DFT results

| compound | space group | case | functional | volume occupied by a single inserted F atom [Å³] | change in the cell's net magnetic moment due to a single fluorine interstitial [Bohr magnetons] |
|---|---|---|---|---|---|
| monoclinic Mg2As2O7·2H2O | P2_1/c, #14 | F interstitial defect | r²SCAN | 7.5 | 0.99 |
| trigonal Ni31Si12 (nickel silicide) | P321, #150 | F interstitial defect | r²SCAN | 15.3 | 0.00 |